With rMS-RPBEl, we obtain for Ti2Al5 (space group C2/m) an electronic density of states near the Fermi level (within about 0.2 eV) of 0.597 states/eV per atom.
Calculations on Ca2Mg2Au4AlGa (space group C222) (ε_biax = -4.5% in the (010) plane) with HSE06 (remark: doubtful) yield an electronic density of states near the Fermi level (within about 0.2 eV) of 0.368 states/eV per atom.
With r2SCAN, we obtain for Ga3SbNAs3 (space group Pmm2) an electronic density of states near the Fermi level (within about 0.2 eV) of 0.395 states/eV per atom.
With r2SCAN, we obtain for WZrO4 (space group Imm2) an electronic density of states near the Fermi level (within about 0.2 eV) of 0.573 states/eV per atom.
With PBEsol, we obtain for Hf2TiNi (space group P4mm) an electronic density of states near the Fermi level (within about 0.2 eV) of 0.964 states/eV per atom, an average Fermi velocity of 2.621 10⁵ m/s, a G_VRH of 54.40 GPa, a Hill-averaged Young's modulus of 143.7 GPa, a single-crystal elastic constant C11 of 222.1 GPa and a single-crystal elastic constant C12 of 76.29 GPa.
Calculations on TiNbMoAl (space group P4mm) with TM yield an electronic density of states near the Fermi level (within about 0.2 eV) of 0.506 states/eV per atom and an average Fermi velocity of 2.826 10⁵ m/s.
With r2SCAN-L, we obtain for Ag4Pt2GaGe (space group P-6m2) an electronic density of states near the Fermi level (within about 0.2 eV) of 0.426 states/eV per atom.
Calculations on Nb4Pd (space group Fmmm) with PBEsol yield an electronic density of states near the Fermi level (within about 0.2 eV) of 1.001 states/eV per atom.
With LDA, we obtain for boron antimonide (BSb) (space group R-3m) an electronic density of states near the Fermi level (within about 0.2 eV) of 0.066 states/eV per atom.
With rMS-RPBEl, we obtain for TiIn (space group P21/m) an electronic density of states near the Fermi level (within about 0.2 eV) of 1.058 states/eV per atom.
Calculations on Y2Fe2CSi2 (space group C2/m) (at 1.5 GPa) with HISS yield an electronic density of states near the Fermi level (within about 0.2 eV) of 0.247 states/eV per atom.
Calculations on RhPt2Al4 (space group R-3m) with r2SCAN+SOC yield an electronic density of states near the Fermi level (within about 0.2 eV) of 0.133 states/eV per atom.